* Au in Fm-3m, Al on Au's site at the coherent twin boundary on (111): r²SCAN (VASP) (remark: this method missed its lab check) change in fault energy per 1% of sites, estimated for a dilute random solid solution -1.2 mJ/m²